Q: What does TASK give for V_O with added F near the a-Hf0.5Zr0.5O2/a-SiO2 interface (a-Hf0.5Zr0.5O2 side of interface 1, d = 0.3 Å) (remark: one site in one model; includes a wider rearrangement of the stack; its depth differs with its charge; the same calculation in HSE06 missed its lab check)?
A: The +1/-1 trap level above the valence band edge of amorphous Hf0.5Zr0.5O2 is 3.67 eV.